DFT results

According to PET-OMat-S (machine-learned potential), VMoIrRh [Pmmm, #47] has a min. optical phonon freq. at Γ (imag. as negative) of 92.66 cm-1.

At the DFT (r2SCAN) level, ordered AlP0.8As0.2 [I-4m2, #119] (remark: without LO-TO splitting) shows a top zone-centre optical mode of 480 cm-1.

According to r2SCAN+SOC, TaWN2 [Cmc21, #36] has a volume per atom of 10 Å³ per atom.

According to PBEsol+SOC, HfZrCN [R3m, #160] has a density of states within about 0.2 eV of the Fermi energy of 0.248 states/eV per atom and an average Fermi velocity of 8.333 10⁵ m/s.

At the SevenNet-0 (machine-learned potential) level, CsLi2Bi [Pmmn, #59] shows a Debye temperature (elastic) of 114.8 K.

According to hybrid DFT (HSE06), BaAu2PbTe4 [I222, #23] (in the BaAu2GeTe4 lattice) has a calculated band gap of 0.0 eV.

According to DFT (r2SCAN), ordered InP0.6As0.4 [R3m, #160] (remark: without LO-TO splitting) has a top zone-centre optical mode of 329 cm-1.

According to hybrid DFT (HSE06), NbCu3 [P4/nmm, #129] (remark: without LO-TO splitting) has a top zone-centre optical mode of 238 cm-1.

At the hybrid DFT (HSE06) level, Li2GaScO4 [P2/m, #10] shows a volume per atom of 9 Å³ per atom.

According to DFT (LDA), ordered ZnGa1.5Al0.5O4 [R-3m, #166] has a calculated minimum vertical band gap of 3.007 eV.

According to DFT (r2SCAN), Sc3AuIn2 [P4/mmm] has a formation energy from the elements of -0.7 eV per atom.

At the hybrid DFT (HSE06) level, 2-MnP4 [P-1, #2] shows a min. optical phonon freq. at Γ (imag. as negative) of 176.0 cm-1.

According to BEEF-vdW, Hf2Zr2O [P4/mmm] has a formation energy from the elements of -1.1 eV per atom.

According to rVV10, SnAs4Se7 [P-3m1, #164] has a formation energy from the elements of -0.2 eV per atom.

At the DFT (r2SCAN) level, ordered AgIn0.5Ga0.5Se2 [I-42m, #121] shows a volume per atom of 26 Å³ per atom.

According to DD-r2SCANH, ordered Mg0.4Cd0.6Se0.2Te0.8 [R3m, #160] (+2.4% biaxial strain in (10-10), no Poisson relaxation) has a calculated minimum vertical band gap of 1.569 eV.